{"compound": "N on O's site in a stack of amorphous HfO2 between Ru(0001) electrodes", "system": "4.9 Å from the electrode's outer plane at interface 1, in the amorphous HfO2, at a site bonded to 3 Hf, 10.5×10¹³ per cm²", "method": "LAK", "remark": "one site in one model; includes a wider rearrangement of the stack; far spins add noise; not checked against measurements", "defect formation energy at the electrode Fermi level, referenced to N2 and O2 molecules [eV]": 3.85}